Computed values

Within MACE-MPA-0 (machine-learned potential), platinum nickel germanide (Pt₂Ni₃Ge₄) (P3m1) (remark: without LO-TO splitting) is found to have an ω_max(Γ) of 328 1/cm.

Pt₂Al intermetallic (P6₃/mmc) was studied in GGA-PBEsol (remark: without LO-TO splitting), where its ω_max(Γ) equals 331 1/cm.

GaSBr (Amm2) was studied in SevenNet-0+D3(BJ) (machine-learned potential) (remark: doubtful: it relaxed to a cell whose proportions differ from the given one's by over 8%; without LO-TO splitting), where its ω_max(Γ) equals 370 1/cm.

CaPb₃ intermetallic (Pm3̄m) was studied in r²SCAN (remark: without LO-TO splitting), where its ω_max(Γ) equals 149 1/cm.

Sn₄C₂TeSe (P6̄m2) was studied in SevenNet-l3i5 (machine-learned potential) (remark: doubtful: it relaxed to a cell whose proportions differ from the given one's by over 8%; without LO-TO splitting), where its ω_max(Γ) equals 333 1/cm.

Within r²SCAN+rVV10, C₁₀H₂₄N₂NiO₆ (C2) (pressure: 3 GPa) (remark: without LO-TO splitting) is found to have an ω_max(Γ) of 3605 1/cm.

Within MACE-MPA-0 (machine-learned potential), cadmium tin magnesium oxide (Cd₂SnMgO₄) (Imm2) (remark: without LO-TO splitting) is found to have an ω_max(Γ) of 523 1/cm.

cadmium zinc telluride (Cd₃Zn₅Te₈) (R3m) was studied in bond-order (force field) (remark: without LO-TO splitting), where its ω_max(Γ) equals 232 1/cm.

Within SevenNet-l3i5 (machine-learned potential), Ta6NiAs2 (P-62m) (remark: without LO-TO splitting) is found to have an ω_max(Γ) of 287 1/cm.

sodium lanthanum ruthenium oxide (Na₂LaRuO₆) (Fm3̄m) was studied in MACE-MPA-0 (machine-learned potential) (remark: without LO-TO splitting), where its ω_max(Γ) equals 756 1/cm.

HfPd₈ intermetallic (I4/mmm) was studied in GFN1-xTB (tight binding) (remark: without LO-TO splitting), where its ω_max(Γ) equals 163 1/cm.

Within GGA-PBEsol, Mn5B3 (I4/mcm) (remark: without LO-TO splitting) is found to have an ω_max(Γ) of 730 1/cm.

YZnGa (P-6m2) was studied in PET-OMAD-S (machine-learned potential) (remark: without LO-TO splitting), where its ω_max(Γ) equals 223 1/cm.

barium rhodium tungsten oxide (BaRhWO₆) (P312) was studied in MACE-MPA-0 (machine-learned potential) (remark: without LO-TO splitting), where its ω_max(Γ) equals 705 1/cm.

Within r²SCAN, UAsTe (I4/mmm) (remark: doubtful; without LO-TO splitting) is found to have an ω_max(Γ) of 183 1/cm.

Within LDA, Ti₂WAl intermetallic (P4/mmm) (remark: without LO-TO splitting) is found to have an ω_max(Γ) of 324 1/cm.

Sr₂CoPO₆ (Fm3̄m) was studied in GGA-PBEsol (remark: without LO-TO splitting), where its ω_max(Γ) equals 762 1/cm.

Within GGA-PBEsol, PtPd₂Ga intermetallic (P4/mmm) (remark: without LO-TO splitting) is found to have an ω_max(Γ) of 226 1/cm.

Within LDA, potassium telluride (K₂Te₅) (C2/m) (remark: without LO-TO splitting) is found to have an ω_max(Γ) of 137 1/cm.

Within Stillinger-Weber (force field), Cd₂Zn₄S₃Se₃ (P3m1) (remark: without LO-TO splitting) is found to have an ω_max(Γ) of 432 1/cm.

Within MACE-MPA-0 (machine-learned potential), lanthanum nickel cadmium germanide (La₂NiCd₄Ge₂) (I4/mmm) (remark: without LO-TO splitting) is found to have an ω_max(Γ) of 171 1/cm.

Within PET-OMat-S (machine-learned potential), MgBe₄SSe₄ (R3m) (remark: without LO-TO splitting) is found to have an ω_max(Γ) of 601 1/cm.

Within rVV10, Al4Te2SeS (R3m) (remark: without LO-TO splitting) is found to have an ω_max(Γ) of 431 1/cm.

Within MACE-MPA-0 (machine-learned potential), CoNi₂Ga intermetallic (P4/mmm) (remark: without LO-TO splitting) is found to have an ω_max(Γ) of 249 1/cm.

Cs₂KHTe₂O₈ (C2/m) was studied in r²SCAN+D3(BJ)-ATM (remark: without LO-TO splitting), where its ω_max(Γ) equals 1566 1/cm.

calcium nickel germanide (Ca₂NiGe₂) (C2/m) was studied in MACE-MPA-0 (machine-learned potential) (remark: without LO-TO splitting), where its ω_max(Γ) equals 216 1/cm.

hafnium vanadium oxide (HfV₃O₈) (C2/m) was studied in PET-OMat-S (machine-learned potential) (remark: without LO-TO splitting), where its ω_max(Γ) equals 774 1/cm.

Within MACE-MPA-0 (machine-learned potential), niobium cobalt nickel silicide (Nb₂Co₃NiSi₆) (R3m) (remark: without LO-TO splitting) is found to have an ω_max(Γ) of 363 1/cm.

Within GGA-PBEsol, zinc tin nitride (ZnSnN₂) (R3m) (remark: without LO-TO splitting) is found to have an ω_max(Γ) of 620 1/cm.

Within GGA-PBEsol, lutetium gold oxide (LuAuO₂) (R3̄m) (remark: without LO-TO splitting) is found to have an ω_max(Γ) of 663 1/cm.

cubic tantalum carbide (ε_biax = +1.6% in the (001) plane, all other strains zero) was studied in GGA-PBEsol (remark: without LO-TO splitting), where its ω_max(Γ) equals 559 1/cm.

Within PET-OMat-S (machine-learned potential), AuCu2Sn4 (R-3m) (remark: without LO-TO splitting) is found to have an ω_max(Γ) of 169 1/cm.